Calculated properties

Cd4BeTe5 (#160), ε_[0001] = +1%, uniaxial by DFT (PBEsol) → mean atomic volume 31.8 Å³ per atom
GeSi6C (R3m), at 5 GPa by SevenNet-0 (machine-learned potential) → mean atomic volume 17.3 Å³ per atom
B2 MgSc (#221) by r2SCAN meta-GGA → mean atomic volume 23.3 Å³ per atom
BaScF5 (#123) by DFT (PBEsol) → mean atomic volume 12.7 Å³ per atom
MgPb2SnTe2S2 (P2/m) by r2SCAN meta-GGA → mean atomic volume 28.3 Å³ per atom
KBiW2O8 (I-4) by WC → mean atomic volume 14.2 Å³ per atom
CsLiSnCl6 (#149) by r2SCAN meta-GGA → mean atomic volume 32.3 Å³ per atom
NaLi2YSb2 (#164) by r2SCAN meta-GGA → mean atomic volume 22.8 Å³ per atom
Ag8TeSe3 (P1) by PET-OMAD-S+D3(BJ) (machine-learned potential) (remark: doubtful: it relaxed to a cell whose proportions differ from the given one's by over 8%) → mean atomic volume 18.6 Å³ per atom
Mo3RuN4 (#164) by r2SCAN-L → mean atomic volume 10.1 Å³ per atom
ZrVAg (#129) by MS2 → mean atomic volume 17.5 Å³ per atom
BeSe2 (Pa-3) by r2SCAN+D3(BJ)-ATM → mean atomic volume 17.2 Å³ per atom
Ba3PbTa2O9 (#164) by HSE06 hybrid DFT → mean atomic volume 15.9 Å³ per atom
BaLaAuO4 (I4mm) by OFR2 → mean atomic volume 15.8 Å³ per atom
Ba2MgSeO6 (#225) by DFT (PBEsol) → mean atomic volume 12.5 Å³ per atom
ordered LaTe0.25Se0.75At (#8) by HSE06+D3(BJ) → mean atomic volume 37.6 Å³ per atom
Si7C (P-4m2), -0.5% biaxial strain in the (001) plane by CHGNet 0.3.0 (machine-learned potential) (remark: doubtful: it relaxed to a cell whose proportions differ from the given one's by over 8%) → mean atomic volume 16.7 Å³ per atom
AlAsSnSe (#156) by r2SCAN+D3(BJ) → mean atomic volume 27.1 Å³ per atom
ordered Mg0.4Zn0.6Te (#119) by DFT (PBEsol) → mean atomic volume 30.0 Å³ per atom
TaAgAl (#129) by DFT (PBEsol) → mean atomic volume 16.8 Å³ per atom
CaBiO2I (#63) by HSE06 hybrid DFT → mean atomic volume 21.8 Å³ per atom
NaBa2AgBr6 (#146), under 2 GPa by r2SCAN meta-GGA → mean atomic volume 30.3 Å³ per atom
Mg2Rh3In (#65), ε_[100] = -2.25%, uniaxial by DFT (PBEsol) → mean atomic volume 15.0 Å³ per atom
Mn3Ge (#194) by SevenNet-0 (machine-learned potential) → mean atomic volume 12.1 Å³ per atom